Simulation summary

With r2SCAN meta-GGA, we obtain for praseodymium indate (PrInO3) [Pnma, no. 62] a crystallographic density Dx of 7.27 g/cm3 and a signed distance to the hull of all other phases (positive above) of -32 meV atom⁻¹.
Calculations on BaMn2O4 [Pbcm, no. 57] with r2SCAN+U yield a crystallographic density Dx of 5.55 g/cm3 and a signed distance to the hull of all other phases (positive above) of 63 meV atom⁻¹.
Calculations on CaCrP2O7 [P-1] with r2SCAN+U yield a crystallographic density Dx of 3.37 g/cm3 and a signed distance to the hull of all other phases (positive above) of 15 meV atom⁻¹.
With r2SCAN+rVV10, we obtain for Co3Te8 [R-3, no. 148] a crystallographic density Dx of 7.87 g/cm3, a signed distance to the hull of all other phases (positive above) of 28 meV atom⁻¹, an E_coh of 3.31 eV per atom and an electronic density of states at the Fermi level N(EF) of 0.19 per eV per atom.
Calculations on Nb2NiSi2 [Immm, no. 71] with r2SCAN meta-GGA yield a crystallographic density Dx of 7.07 g/cm3, a signed distance to the hull of all other phases (positive above) of -36 meV atom⁻¹, an E_coh of 6.14 eV per atom and an electronic density of states at the Fermi level N(EF) of 0.24 per eV per atom.
Calculations on Zr6PdZn [I4/mmm, no. 139] with r2SCAN meta-GGA yield a crystallographic density Dx of 7.14 g/cm3, a signed distance to the hull of all other phases (positive above) of 31 meV atom⁻¹, an E_coh of 5.20 eV per atom and an electronic density of states at the Fermi level N(EF) of 0.59 per eV per atom.
As measured, Sr2TiO4 (I4/mmm) has a density of 4.7 g/cm³. Calculations on Ruddlesden-Popper strontium orthotitanate with r2SCAN meta-GGA yield a crystallographic density Dx of 5.01 g/cm3, a signed distance to the hull of all other phases (positive above) of -11 meV atom⁻¹ and an E_coh of 6.15 eV per atom.
Calculations on Ge2Te3 [P-31m, no. 162] with rev-vdW-DF2 yield a crystallographic density Dx of 5.94 g/cm3, a signed distance to the hull of all other phases (positive above) of 52 meV atom⁻¹ and an electronic density of states at the Fermi level N(EF) of 0.44 per eV per atom.
Calculations on TlSeS [C2, no. 5] with r2SCAN+rVV10 yield a crystallographic density Dx of 6.52 g/cm3, a signed distance to the hull of all other phases (positive above) of 97 meV atom⁻¹ and an E_coh of 2.86 eV per atom.
Calculations on ZrAsTe [Immm, no. 71] with r2SCAN+D4 yield a crystallographic density Dx of 6.82 g/cm3, a signed distance to the hull of all other phases (positive above) of -9 meV atom⁻¹ and an electronic density of states at the Fermi level N(EF) of 0.11 per eV per atom.
With r2SCAN meta-GGA, we obtain for elpasolite Rb2NaBiF6 a crystallographic density Dx of 4.74 g/cm3, a signed distance to the hull of all other phases (positive above) of 16 meV atom⁻¹ and an E_coh of 3.85 eV per atom.
Calculations on HfV2O6 [P42/mnm, no. 136] with r2SCAN+U yield a crystallographic density Dx of 6.49 g/cm3 and a signed distance to the hull of all other phases (positive above) of 51 meV atom⁻¹.
With r2SCAN meta-GGA, we obtain for ordered Mg0.8Zn0.2Se [R3m, no. 160] a crystallographic density Dx of 3.63 g/cm3, a signed distance to the hull of all other phases (positive above) of 13 meV atom⁻¹ and an E_coh of 3.43 eV per atom.
With r2SCAN+U+rVV10, we obtain for nickel metavanadate (NiV2O6) [P-1, no. 2] a crystallographic density Dx of 4.42 g/cm3 and a signed distance to the hull of all other phases (positive above) of -9 meV atom⁻¹.
Calculations on orthorhombic NiGe [Pnma] with r2SCAN+rVV10 yield a crystallographic density Dx of 8.29 g/cm3, a signed distance to the hull of all other phases (positive above) of -41 meV atom⁻¹, an E_coh of 4.77 eV per atom and an electronic density of states at the Fermi level N(EF) of 0.28 per eV per atom.
Calculations on Nd2Be2SiO7 [P-421m, no. 113] with r2SCAN+rVV10 yield a crystallographic density Dx of 5.50 g/cm3 and a signed distance to the hull of all other phases (positive above) of -20 meV atom⁻¹.
Calculations on Cs2TlFeF6 [Fm-3m] with r2SCAN+U yield a crystallographic density Dx of 5.41 g/cm3 and a signed distance to the hull of all other phases (positive above) of -15 meV atom⁻¹.
Calculations on Sc2MgIr3 [Cmmm, no. 65] with r2SCAN meta-GGA yield a crystallographic density Dx of 12.01 g/cm3, a signed distance to the hull of all other phases (positive above) of 0 meV atom⁻¹, an E_coh of 6.08 eV per atom and an electronic density of states at the Fermi level N(EF) of 0.31 per eV per atom.
Calculations on Mg2Ag5Cd5 [C2/m, no. 12] with r2SCAN meta-GGA yield a crystallographic density Dx of 8.45 g/cm3, a signed distance to the hull of all other phases (positive above) of 19 meV atom⁻¹, an E_coh of 2.03 eV per atom and an electronic density of states at the Fermi level N(EF) of 0.26 per eV per atom.
With r2SCAN meta-GGA, we obtain for Sc4Se3S [R-3m] a crystallographic density Dx of 4.73 g/cm3, a signed distance to the hull of all other phases (positive above) of 41 meV atom⁻¹, an E_coh of 5.21 eV per atom and an electronic density of states at the Fermi level N(EF) of 0.55 per eV per atom.
Calculations on SrMgIn3 [I-4m2, no. 119] with r2SCAN meta-GGA yield a crystallographic density Dx of 5.43 g/cm3, a signed distance to the hull of all other phases (positive above) of -17 meV atom⁻¹, an E_coh of 2.58 eV per atom and an electronic density of states at the Fermi level N(EF) of 0.23 per eV per atom.
Calculations on NbTcBe4 [F-43m, no. 216] with r2SCAN meta-GGA yield a crystallographic density Dx of 5.96 g/cm3, a signed distance to the hull of all other phases (positive above) of -99 meV atom⁻¹, an E_coh of 5.09 eV per atom and an electronic density of states at the Fermi level N(EF) of 0.08 per eV per atom.
With r2SCAN meta-GGA, we obtain for W3NiB3 [Cmcm, no. 63] a crystallographic density Dx of 14.85 g/cm3, a signed distance to the hull of all other phases (positive above) of -8 meV atom⁻¹, an E_coh of 7.17 eV per atom and an electronic density of states at the Fermi level N(EF) of 0.28 per eV per atom.
Experimentally, Pb2CrO5 (C2/m) has a density of 7.01 g/cm³ (phoenicochroite). With r2SCAN meta-GGA, we obtain for Pb2CrO5 [C2/m] a crystallographic density Dx of 6.98 g/cm3, a signed distance to the hull of all other phases (positive above) of -30 meV atom⁻¹ and an E_coh of 4.59 eV per atom.
Calculations on Na2Tl3Bi [C2/m, no. 12] with r2SCAN+rVV10 yield a crystallographic density Dx of 8.57 g/cm3, a signed distance to the hull of all other phases (positive above) of 35 meV atom⁻¹, an E_coh of 2.19 eV per atom and an electronic density of states at the Fermi level N(EF) of 0.29 per eV per atom.
Calculations on wolframite-type ScTaO4 [P2/c] with r2SCAN+rVV10 yield a crystallographic density Dx of 6.94 g/cm3, a signed distance to the hull of all other phases (positive above) of -75 meV atom⁻¹ and an E_coh of 7.49 eV per atom.
With r2SCAN meta-GGA, we obtain for ordered Hf0.5Ti2.5N2 [C2/m, no. 12] a crystallographic density Dx of 6.68 g/cm3, a signed distance to the hull of all other phases (positive above) of 77 meV atom⁻¹, an E_coh of 6.50 eV per atom and an electronic density of states at the Fermi level N(EF) of 0.51 per eV per atom.
Calculations on La10Sn4O3 [I4/mmm, no. 139] with r2SCAN meta-GGA yield a crystallographic density Dx of 6.80 g/cm3, a signed distance to the hull of all other phases (positive above) of 23 meV atom⁻¹, an E_coh of 5.17 eV per atom and an electronic density of states at the Fermi level N(EF) of 0.87 per eV per atom.
With DFT (PBEsol), we obtain for Sc2Sn5 [Pmmn, no. 59] a crystallographic density Dx of 6.91 g/cm3, a signed distance to the hull of all other phases (positive above) of 1 meV atom⁻¹ and an electronic density of states at the Fermi level N(EF) of 0.41 per eV per atom.
With r2SCAN meta-GGA, we obtain for rock-salt scandium arsenide [Fm-3m, no. 225] a crystallographic density Dx of 4.84 g/cm3, a signed distance to the hull of all other phases (positive above) of -409 meV atom⁻¹ and an electronic density of states at the Fermi level N(EF) of 0.11 per eV per atom.
Calculations on Sc5Se6 [C2/m] with r2SCAN meta-GGA yield a crystallographic density Dx of 4.82 g/cm3, a signed distance to the hull of all other phases (positive above) of 22 meV atom⁻¹, an E_coh of 5.13 eV per atom and an electronic density of states at the Fermi level N(EF) of 0.38 per eV per atom.
Experimentally, CdSiAs2 (I-42d) has a density of 5.12 g/cm³ (chalcopyrite, 298 K, X-ray). Calculations on chalcopyrite CdSiAs2 [I-42d] with r2SCAN+rVV10 yield a crystallographic density Dx of 5.09 g/cm3, a signed distance to the hull of all other phases (positive above) of -49 meV atom⁻¹ and an E_coh of 3.26 eV per atom.